First-principles data

β-silicon nitride (#176), C–C defect pair (CN–CN), charge -1, spin 1/2, on the N site with 3 Si at a mean 1.73 Å and the N site with 3 Si at a mean 1.73 Å, about C3h symmetry, nucleus: N with 3 Si at 1.73 to 1.76 Å, 2.94 Å from the atom with the most spin, mean of 6 alike / DD-PBE0 on HSE06 geometries (remark: this charge is never the stable one) / isotropic hyperfine parameter A_iso of ¹⁴N: 1.77 MHz / b(¹⁴N) in A∥ = a + 2b: 0.42 MHz / ¹⁴N quadrupole coupling constant e²qQ/h: -2.30 MHz / site spin magnetisation (Voronoi-cell integration): 0.006 electrons